Calculated properties

r²SCAN gives Ca$_{2}$Rh$_{4}$GaGe$_{3}$ (No. 115) a real dielectric function ε$_{1}$(633 nm) of -7.2 and an ε″(633 nm) of 15.
r2SCAN+rVV10 gives Y$_{6}$Bi$_{3}$Sb$_{2}$Te (No. 12) a real dielectric function ε$_{1}$(633 nm) of 11 and an ε″(633 nm) of 11.
r²SCAN gives PdPtZnGa (No. 216) a real dielectric function ε$_{1}$(633 nm) of -7.6 and an ε″(633 nm) of 5.4.
r²SCAN predicts that HfPt$_{9}$Al$_{2}$ (No. 123) has a real dielectric function ε$_{1}$(633 nm) of 19 and an ε″(633 nm) of 33.
r²SCAN predicts that CaNi5P3 (Cmcm) has a real dielectric function ε$_{1}$(633 nm) of -0.88 and an ε″(633 nm) of 17.
r²SCAN predicts that HfMo$_{2}$Ga$_{2}$ (No. 127) has a real dielectric function ε$_{1}$(633 nm) of 12 and an ε″(633 nm) of 18.
r²SCAN gives La3Zn9Al2 (Immm) a real dielectric function ε$_{1}$(633 nm) of -3.3 and an ε″(633 nm) of 29.
r²SCAN gives TaRh$_{5}$In$_{4}$ (No. 123) a real dielectric function ε$_{1}$(633 nm) of 2.1 and an ε″(633 nm) of 16.
r²SCAN predicts that Ti$_{2}$Ta$_{2}$Co (No. 139) has a real dielectric function ε$_{1}$(633 nm) of -4.2 and an ε″(633 nm) of 23.
r²SCAN gives SrAu$_{4}$In$_{2}$Al (No. 166) a real dielectric function ε$_{1}$(633 nm) of -11 and an ε″(633 nm) of 23.
r2SCAN+rVV10 gives Ba$_{2}$IrZnN (No. 123) a real dielectric function ε$_{1}$(633 nm) of -3.6 and an ε″(633 nm) of 8.9.
r²SCAN predicts that YSc2Ni2 (P4/mbm) has a real dielectric function ε$_{1}$(633 nm) of -5.4 and an ε″(633 nm) of 20.
r²SCAN predicts that SrScGe (P4/nmm) has a real dielectric function ε$_{1}$(633 nm) of 11 and an ε″(633 nm) of 16.
r²SCAN predicts that ScTaGa (No. 129) has a real dielectric function ε$_{1}$(633 nm) of -5.3 and an ε″(633 nm) of 24.
r²SCAN predicts that Ca$_{2}$CuN$_{2}$ (No. 139) has a real dielectric function ε$_{1}$(633 nm) of 3.7 and an ε″(633 nm) of 1.5.
r²SCAN predicts that CrCoRuSi (No. 216) has a real dielectric function ε$_{1}$(633 nm) of 21 and an ε″(633 nm) of 16.